Task: estimate the DFT-r2SCAN result for hexagonal SrCo$_{3}$Si$_{2}$ (P6/mmm).
Answer: CIE L* 76, a* coordinate in CIELAB color space -3, colour coordinate b* 14 and CIE 1976 a,b chroma 14

Task: estimate the DFT-r2SCAN result for tetragonal V$_{2}$CrCoIr$_{2}$Al$_{2}$ (P$\bar{4}$m2).
Answer: CIE L* 78, a* coordinate in CIELAB color space 0.00, colour coordinate b* -7 and CIE 1976 a,b chroma 7

Q: What does DFT-r2SCAN give for orthorhombic CuRhIrS$_{4}$ (Imma)?
A: The CIE L* is 69, the a* coordinate in CIELAB color space is -4, the colour coordinate b* is -3 and the CIE 1976 a,b chroma is 5.

Q: What does DFT-r2SCAN give for La8AgSn2 (C2/m)?
A: The CIE L* is 80, the a* coordinate in CIELAB color space is 0.00, the colour coordinate b* is 3 and the CIE 1976 a,b chroma is 3.

Task: estimate the DFT-r2SCAN result for LaSc3Ag4 (P4/mmm).
Answer: CIE L* 72, a* coordinate in CIELAB color space 6, colour coordinate b* 1 and CIE 1976 a,b chroma 6

Task: estimate the DFT-r2SCAN result for orthorhombic Pd$_{4}$Se (Fdd2).
Answer: CIE L* 80, a* coordinate in CIELAB color space 1, colour coordinate b* 4 and CIE 1976 a,b chroma 4

Q: What does DFT-r2SCAN give for tetragonal V$_{5}$Si$_{2}$P (I4/mcm)?
A: The CIE L* is 78, the a* coordinate in CIELAB color space is -2, the colour coordinate b* is 3 and the CIE 1976 a,b chroma is 4.

Q: What does DFT-r2SCAN give for monoclinic Ba$_{2}$Au$_{6}$GeSi (C2/m)?
A: The CIE L* is 79, the a* coordinate in CIELAB color space is 2, the colour coordinate b* is 4 and the CIE 1976 a,b chroma is 4.

Task: estimate the DFT-r2SCAN result for monoclinic Sc$_{2}$Nb$_{2}$C$_{3}$ (C2/m).
Answer: CIE L* 68, a* coordinate in CIELAB color space 2, colour coordinate b* -2 and CIE 1976 a,b chroma 3

Task: estimate the DFT-r2SCAN result for monoclinic InGa$_{8}$Al$_{2}$ (C2/m).
Answer: CIE L* 92, a* coordinate in CIELAB color space -1, colour coordinate b* -1 and CIE 1976 a,b chroma 1

Q: What does DFT-r2SCAN give for orthorhombic Zr$_{7}$Co$_{2}$Au$_{2}$ (Imm2)?
A: The CIE L* is 78, the a* coordinate in CIELAB color space is 0.00, the colour coordinate b* is 2 and the CIE 1976 a,b chroma is 3.

Task: estimate the r2SCAN+rVV10 result for tetragonal Ga$_{2}$SnBi$_{2}$ (I4/mmm).
Answer: CIE L* 93, a* coordinate in CIELAB color space 0.00, colour coordinate b* 4 and CIE 1976 a,b chroma 4